First-principles data

Task: estimate the r²SCAN result for Y2Ru3Ge5 (space group Ibam).
Answer: formation energy per atom -0.68 eV/atom

Q: What does r²SCAN give for ordered NiGe0.5Si0.5 (space group P21/m)?
A: The net magnetic moment μ is 0.00 Bohr magnetons per atom.

Task: estimate the r²SCAN result for a (310)-oriented surface of ordered In0.25Al0.75As (space group P-43m).
Answer: surface energy 0.98 J m-2

Q: What does r²SCAN give for a (010)-oriented surface of wolframite-type scandium tantalate?
A: The ΔE_ads of undissociated H2 at the r²SCAN level is -0.14 eV.